Computed values

Calculations on Zr$_2$CaTeO$_8$ (Cmmm, no. 65) (+3% (001) biaxial strain) with AM05 yield a computed band gap of 1.94 eV.
Calculations on Pb$_3$Sn$_2$Se$_2$Te$_3$ (R3m, no. 160) (uniaxial strain ∥ [1$\bar{1}$00]: -2.4%) with rSCAN yield a computed band gap of 0.19 eV.
With DFT (LDA), we obtain for pyrite PtN$_2$ a computed band gap of 1.50 eV.
With HISS, we obtain for TaMoSi (tantalum molybdenum silicide) (P$\bar{6}$2m, no. 189) a computed band gap of 0.00 eV.
With TASK, we obtain for La$_3$O$_4$Br (P4/mmm, no. 123) a computed band gap of 4.77 eV.
With HISS, we obtain for NiAs-type SnPt (P6$_3$/mmc, no. 194) (biaxially strained by +1.5% in the (0001) plane, cell otherwise fixed) a computed band gap of 0.00 eV. In experiments on unstrained SnPt (B8_1, P63/mmc), the band gap is 0 eV (a metal, no gap).
Calculations on Al$_3$B$_2$P$_3$As$_2$ (R3m, no. 160) (-1.5% (0001) biaxial strain) with OFR2 yield a computed band gap of 0.39 eV.
With PBEsol+D3(BJ), we obtain for Ga$_2$MgSiN$_4$ (I$\bar{4}$2m, no. 121) (+3% (001) biaxial strain) a computed band gap of 2.58 eV.